Calculated properties

SrAg2 (Imma), neutral Ag vacancy, 24-atom cell; r2SCAN (remark: doubtful: the average over energy may be far from the value at the Fermi level itself, and can even change the other way); density of states within about 0.4 eV of the Fermi level: 0.372 states/eV per atom
Si4 Ta1 Ti1 (P2/c, #13); r2SCAN; density of states within about 0.4 eV of the Fermi level: 0.265 states/eV per atom
CaCu5 (P6/mmm), neutral Cu-on-Ca antisite, 36-atom cell; PBEsol; density of states within about 0.4 eV of the Fermi level: 0.381 states/eV per atom
Ge4 Pd3 Pt1 (Pm, #6); PBE; density of states within about 0.4 eV of the Fermi level: 0.295 states/eV per atom; energy of mixing from PtGe and PdGe in the Pnma structure: -7.778 meV/atom
Si2 Ti1 V1 (Cmmm, #65); PBEsol; density of states within about 0.4 eV of the Fermi level: 0.713 states/eV per atom
Ag5 O6 Pb2 (P-31m, #162), substitutional nitrogen impurity at the oxygen site, with 5.56% nitrogen; LDA; density of states within about 0.4 eV of the Fermi level: 0.092 states/eV per atom
Co1 Ni1 Si4 (P4/mmm, #123), neutral silicon antisite on the cobalt site, 24-atom supercell at -1% (001) epitaxial strain; LDA; density of states within about 0.4 eV of the Fermi level: 0.267 states/eV per atom
WC-type TaN; PBE; density of states within about 0.4 eV of the Fermi level: 0.054 states/eV per atom
TiAlO3 (R3c); PBEsol; density of states within about 0.4 eV of the Fermi level: 0.489 states/eV per atom; spin polarisation near the Fermi level: 94.24 %; largest spin moment on one atom: 0.681 μB
Mo1 S2 Te2 V1 (P-6m2, #187), substitutional aluminum impurity at the molybdenum site, substituted fraction x = 1/4; PBE+D3(BJ); density of states within about 0.4 eV of the Fermi level: 0.590 states/eV per atom; spin polarisation near the Fermi level: -12.63 %; net spin moment of the cell: 4.356 μB; largest spin moment on one atom: 0.867 μB
ordered Ga0.5Al0.5P0.5Sb0.5 (R3m, #160), substitutional tellurium impurity at the antimony site (next to 1 Al and 3 Ga), substituted fraction x = 1/8; PBE; density of states within about 0.4 eV of the Fermi level: 0.126 states/eV per atom
Au1 Pt1 Sn8 (C2, #5), neutral gold antisite on the tin site (site 2 of 2), 30 atoms/cell; r2SCAN; density of states within about 0.4 eV of the Fermi level: 0.388 states/eV per atom
ordered Ta0.75Nb0.25C (Pm-3m, #221); LDA (remark: doubtful); density of states within about 0.4 eV of the Fermi level: 0.312 states/eV per atom
Co3 Fe2 Ni3 (P-4m2, #115); PBEsol; density of states within about 0.4 eV of the Fermi level: 0.888 states/eV per atom; largest spin moment on one atom: 2.686 μB
delta-SnAu (P63/mmc); PBEsol; density of states within about 0.4 eV of the Fermi level: 0.361 states/eV per atom
Ni3 Pt1 Si4 (R3, #146), substitutional germanium impurity at the silicon site (next to 6 Ni, 1 Pt and 6 Si), with 6.25% germanium; r2SCAN; density of states within about 0.4 eV of the Fermi level: 0.345 states/eV per atom
PdS2 (Pbca), Au substituting for Pd, 25% Au; r2SCAN; density of states within about 0.4 eV of the Fermi level: 0.354 states/eV per atom
C1 Cr1 Si1 V1 (R3m, #160), substitutional tantalum impurity at the vanadium site, with 25% tantalum; PBEsol; density of states within about 0.4 eV of the Fermi level: 0.888 states/eV per atom; net spin moment of the cell: 0.000 μB; largest spin moment on one atom: 0.000 μB
LaHg (P4/mmm), Al substituting for Hg, under +3% of biaxial strain in the (001) plane, 1 in 16; PBEsol; density of states within about 0.4 eV of the Fermi level: 1.120 states/eV per atom
Pd2 Si1 (P31m, #157), neutral palladium antisite on the silicon site (site 1 of 2), 27 atoms/cell; r2SCAN; density of states within about 0.4 eV of the Fermi level: 0.321 states/eV per atom
Au; LDA; density of states within about 0.4 eV of the Fermi level: 0.303 states/eV per atom
TaNbC2 (P3m1), Mo substituting for Ta, 1 in 9; PW91; density of states within about 0.4 eV of the Fermi level: 0.712 states/eV per atom
ordered Si0.5Ge0.5 (Iba2, #45); PBEsol; density of states within about 0.4 eV of the Fermi level: 0.146 states/eV per atom
ordered HfNi4As1.5P0.5 (Amm2, #38); r2SCAN; density of states within about 0.4 eV of the Fermi level: 0.669 states/eV per atom; energy of mixing from HfNi4As2 and HfNi4P2 in the P42/mnm structure: 1.977 meV/atom
Ge3 Pb1 Si2 (P3m1, #156), neutral germanium antisite on the lead site, 24 atoms/cell; r2SCAN; density of states within about 0.4 eV of the Fermi level: 0.122 states/eV per atom
Cd1 Pb1 Te2 (R-3m, #166), neutral lead antisite on the cadmium site, 28 atoms/cell; PBEsol; density of states within about 0.4 eV of the Fermi level: 0.141 states/eV per atom
ordered Ta0.5Nb0.5As0.5P0.5 (Imm2, #44), substitutional antimony impurity at the arsenic site, substituted fraction x = 1/9; r2SCAN; density of states within about 0.4 eV of the Fermi level: 0.214 states/eV per atom
α-Sn; r2SCAN; density of states within about 0.4 eV of the Fermi level: 0.060 states/eV per atom
C2 N3 Nb3 W2 (P3m1, #156), neutral tungsten vacancy defect (site 1 of 2), 40 atoms/cell; r2SCAN+rVV10; density of states within about 0.4 eV of the Fermi level: 0.244 states/eV per atom
C1 Ge1 Si6 (R3, #146), substitutional arsenic impurity at the germanium site, substituted fraction x = 1/4; LDA (remark: doubtful); density of states within about 0.4 eV of the Fermi level: 0.213 states/eV per atom
Cr1 N3 Ti2 (P-3m1, #164), substitutional tungsten impurity at the titanium site, with 12.5% tungsten; PBE; density of states within about 0.4 eV of the Fermi level: 0.422 states/eV per atom; spin polarisation near the Fermi level: 3.44 %; net spin moment of the cell: 10.32 μB; largest spin moment on one atom: 2.470 μB
C5 Si3 V2 (P3m1, #156), substitutional antimony impurity at the silicon site (site 2 of 3), substituted fraction x = 1/12; PBE; density of states within about 0.4 eV of the Fermi level: 0.393 states/eV per atom; spin polarisation near the Fermi level: 7.97 %; net spin moment of the cell: 1.329 μB; largest spin moment on one atom: 0.132 μB